First-principles data

[r2SCAN+rVV10] film of bcc K(110) on cubic NiAl(110): work of separation = 1.01 J m-2, smallest cross-interface atomic separation = 3.04 Å, contact potential V_c = -2.52 eV
[r2SCAN+rVV10] I-4 Ni3P(110) on R-3m SrSn2As2(0001): work of separation = 1.23 J m-2, smallest cross-interface atomic separation = 2.47 Å, contact potential V_c = 1.10 eV
[r2SCAN+rVV10] I4/mcm V5Si3(100) on Pa-3 PdSb2(100): work of separation = 2.91 J m-2, smallest cross-interface atomic separation = 2.54 Å, contact potential V_c = -0.83 eV
[r2SCAN+rVV10] film of fcc Co(100) on β-W(100): work of separation = 5.70 J m-2, smallest cross-interface atomic separation = 2.41 Å, contact potential V_c = -0.71 eV
[r2SCAN+rVV10] Ga2O3(11−20) (corundum type)/NiAl(110) interface (remark: this method failed its lab check): work of separation = 1.51 J m-2, work of adhesion (limited to the metal's work of cohesion) = 1.51 J m-2, angle of contact = 104 degrees
[r2SCAN+rVV10] film of tetragonal CoSn2(110) on rhombohedral LaAlO3(10-11) (remark: this method failed a lab check: work of separation): work of separation = 0.81 J m-2
[r2SCAN+rVV10] bilayer ZrS3 (remark: this method failed a lab check: work of separation): work of separation = 0.321 J m-2
[r2SCAN+rVV10] TaN-terminated ε-Fe2N-type Ta2N(−12−11)/W(110) interface: work of separation = 4.82 J m-2, work of adhesion (limited to the metal's work of cohesion) = 4.82 J m-2, angle of contact = 77 degrees, film–substrate separation = 2.28 Å
[r2SCAN+rVV10] film of rhombohedral Bi(0001) on tetragonal Bi2OS2(001) (remark: this method failed a lab check: work of separation): work of separation = 0.36 J m-2
[r2SCAN+rVV10] film of hexagonal FeSn(10-10) on cubic ScAl3(110): work of separation = 1.99 J m-2, smallest cross-interface atomic separation = 2.56 Å, contact potential V_c = 0.69 eV
[r2SCAN+rVV10] film of orthorhombic Ag2O3(110) on cubic AlAs(110): work of separation = 5.37 J m-2, smallest cross-interface atomic separation = 1.69 Å, dipole potential step across the interface = 1.25 eV
[r2SCAN+rVV10] R-3m Pt2Te3(0001) on Ibam Ba2ZnBi2(110) (remark: this method failed a lab check: work of separation): work of separation = 0.55 J m-2